Computed values

Task: estimate the GGA-PBE result for a Si-for-Ge substitution in ordered Ta$_{3}$Sn$_{0.5}$Ge$_{0.5}$ (No. 200) (1 in 4) (remark: doubtful: it includes the strain energy of another functional's geometry).
Answer: substitution energy E$_{sub}$ -0.4 eV

Q: What does DFT-LDA give for the (111) face of L12 Pt$_{3}$Zn (No. 221) (8.9 Å film)?
A: The calculated band gap is 0.0 eV.

Task: estimate the GGA-PBEsol result for Si substituting for P (next to 4 Al) in InGaAl2P4 (P3m1) (25% Si) (remark: doubtful).
Answer: total spin magnetic moment of the cell 0.306 μB and largest single-site spin moment (m$_{max}$) 0.078 μB

Q: What does GGA-PBEsol give for CsRbBrI (I4/mmm)?
A: The longitudinal wave speed c$_{L}$ in a polycrystal is 2.363 km/s, the speed of sound (shear waves, polycrystal) is 1.311 km/s and the elastic-constant Debye temperature T$_{D}$ is 127.1 K.

Task: estimate the GGA-PBE result for CaGa$_{2}$C$_{2}$ (No. 10).
Answer: volume per atom 15 Å3/atom

Task: estimate the GGA-PBE result for ordered Hf$_{0.5}$Zr$_{0.5}$O$_{2}$ (No. 115).
Answer: calculated largest spacing between adjacent energy levels near the Fermi level 4.268 eV and calculated HOMO-LUMO energy gap ΔE$_{HL}$ 4.268 eV

Task: estimate the PBE0@PBE result for the (0001) surface of β-Si3N4 (P63/m) (5.8 Å film).
Answer: calculated band gap 4.4 eV
As measured, bulk Si3N4 (amorphous) has a band gap of 5.0 eV (approximate value).

Q: What does GGA-PBEsol give for a (110) thin film of InAs (about 9 Å thick, with N for the outermost As)?
A: The conduction band minimum below the vacuum level is 4.7 eV.

Q: What does SevenNet-l3i5+D3(BJ) (machine-learned potential) give for PdCdO$_{3}$ (No. 9)?
A: The lowest zone-center optical phonon frequency (negative if imaginary) is 55.03 cm^-1.

Q: What does PW91 give for a Bi-for-Si substitution (site 1 of 6) in BaLaAuSi$_{3}$ (No. 38) (1 in 12)?
A: The DOS within ~0.4 eV of E$_{F}$ is 0.490 states/eV per atom.

Q: What does SevenNet-l3i5 (machine-learned potential) give for a nanosheet of ordered MoSe$_{0.5}$S$_{1.5}$ (remark: doubtful: the cell and its end members may not have kept one structure)?
A: The E$_{mix}$ (reference: MoS$_{2}$ and MoSe$_{2}$ sheets of the same type) is 8.992 meV atom⁻¹.

Q: What does vdW-DF give for a nanosheet of GaS (No. 166) (3 layers)?
A: The E$_{vac}$ − E$_{VBM}$ is 5.7 eV.
In experiments on GaS (P63/mmc), the ionisation energy is 6.5 eV.